According to PBE+D3(BJ), Zn3Bi2S2Cl8 (space group #12) ((001) biaxial strain, ε∥ = -1.5%, ε⊥ = 0) has a calculated band gap of 2.67 eV. At the PBE0@PBE level, CaMg2Sb2 (space group P-3m1) (-1.2% biaxial strain in the (10-10) plane) shows a calculated band gap of 1.79 eV. At the HSE06 level, CrBr2 (space group #12) (remark: not the ground state) shows a calculated band gap of 2.60 eV. According to HSE06+D4, MgInAlO4 (space group #160) (+1% [1-100] uniaxial strain) has a calculated band gap of 4.04 eV.